Simulation summary

Formula & Symmetry & System & Theory & Result \\
\hline
CoCu & #12 & - & MACE-MPA-0 (machine-learned potential) & lowest optical phonon frequency at Γ (imaginary shown as negative) 97.52 1/cm \\
(0001)-oriented FeCo$_2$ surface & #164 & 18.5 Å slab & PBEsol & electronic density of states near the Fermi level (within about 0.2 eV) 1.200 states/eV per atom; spin polarization ratio near the Fermi energy -72.43 %; maximum spin magnetic moment on a single atom 2.572 μB \\